Computed values

Task: estimate the DFT-PBE result for Be3ZnS2Te2 (No. 160).
Answer: volume 20.0 Å³ per atom

Task: estimate the DFT-PBEsol result for ordered CdS0.5Se0.5 (No. 187) ((0001) biaxial strain, ε = +2.4%).
Answer: lowest optical phonon at the zone centre (negative if imaginary) 51.40 cm⁻¹

Task: estimate the PBE+U result for Gd2Cu2Pb (P4/mbm).
Answer: lattice constant a 7.557 Å and lattice constant c 3.981 Å

When Pd2Si (P-62m) is measured, the formation enthalpy is -240.2 kJ/mol.
Q: What does DFT-PBEsol give for Pd2Si (No. 225)?
A: The formation energy is -0.66 eV per atom.

Q: What does hybrid DFT (HSE06) give for ZrHf3O8 (Pmm2)?
A: The calculated band gap is 6.07 eV.

Task: estimate the SevenNet-l3i5 (machine-learned potential) result for HgCd3S3Te (No. 8).
Answer: formation energy -0.46 eV per atom

Task: estimate the rev-vdW-DF2 result for NbWMo2S8 (No. 25) (under uniaxial strain of +0.8% in the [100] direction).
Answer: lattice constant a 3.237 Å, lattice constant b 12.16 Å, lattice constant c 5.554 Å, density 5.508 g/cm³, mean distance to the nearest neighbour 2.420 Å and shortest distance from Nb to its first shell of neighbours 2.447 Å

Task: estimate the DFT-PBEsol result for ordered Ge0.5Si0.5O2 (No. 65) ((001) biaxial strain, ε = +2%).
Answer: lowest optical phonon at the zone centre (negative if imaginary) 186.4 cm⁻¹ and mean electronic relative permittivity 3.936

Q: What does DFT (r2SCAN) give for Sc2NbSbO8 (No. 8)?
A: The density is 4.371 g/cm³, the mean distance to the nearest neighbour is 1.941 Å, the lattice constant a is 12.93 Å, the lattice constant b is 3.912 Å, the lattice constant c is 6.800 Å and the β of the conventional cell is 107.2 °.

Task: estimate the PET-OMat-S (machine-learned potential) result for Pb2HgTe3 (No. 44).
Answer: volume 34.8 Å³ per atom

Task: estimate the DFT-PBE result for RuNbO4 (No. 65) ((100) biaxial strain, ε = +1.6%).
Answer: density of states within about 0.2 eV of the Fermi level 0.645 states/eV per atom, spin polarisation near the Fermi level -51.49 %, largest spin moment on one atom 0.634 μB, energy relative to the unstrained cell 8.441 meV/atom and mean in-plane stress, positive in tension 6.746 GPa

Task: estimate the PET-OMat-S+D3(BJ) (machine-learned potential) result for ordered GaP0.8As0.2 (No. 44) (lattice parameters set to Al5P4As values).
Answer: bulk modulus 77 GPa

Q: What does DFT-PBEsol give for ZrSnSi8C10 (No. 160)?
A: The volume is 11.4 Å³ per atom.

Q: What does DFT-PBE give for InCu7O4 (No. 12) (uniaxial strain ∥ [001]: +1%, transverse dimensions constant)?
A: The calculated band gap is 0.55 eV.

Q: What does DFT-PBE give for CoMn3Te4 (No. 12)?
A: The mean distance from the Co site to its 8 nearest neighbours is 2.793 Å.

Task: estimate the PET-OMat-S (machine-learned potential) result for TaNbVN3 (No. 156) (under uniaxial strain of +3% in the [0001] direction).
Answer: energy relative to the unstrained cell 18.09 meV/atom and uniaxial stress, positive in tension 18.42 GPa

Task: estimate the hybrid DFT (HSE06) result for TiRuTe (F-43m).
Answer: calculated band gap 1.70 eV

Task: estimate the DFT-PBEsol result for Ga3Al3P5As (No. 156).
Answer: bulk modulus 83 GPa

Q: What does DFT (r2SCAN) give for In4HfGeSi2O14 (Cm)?
A: The electron effective mass is 0.36 electron masses.

Q: What does DFT-PBEsol give for Y2GeSiO7 (No. 8)?
A: The volume is 13.5 Å³ per atom.

Task: estimate the DFT-PBEsol result for ordered RuGe0.5Si0.5 (No. 4).
Answer: lattice constant a 4.752 Å, lattice constant b 4.760 Å, lattice constant c 4.767 Å, density 9.328 g/cm³, mean distance to the nearest neighbour 2.410 Å and β of the conventional cell 90.95 °

Q: What does DFT-PBE give for ordered Zr0.5Ti0.5S2 (No. 125) (remark: doubtful: the gap is so narrow that the bands may be inverted)?
A: The electron effective mass is 0.77 electron masses.

Measurements on CTa2 (P-3m1) find a formation enthalpy of -51 kcal/mol (298 K).
Task: estimate the DFT-PBEsol result for alpha-CTa2 (P-3m1).
Answer: formation energy -0.65 eV per atom

Task: estimate the r²SCAN+D3(BJ) result for CdSn3O4 (No. 25).
Answer: volume 16.8 Å³ per atom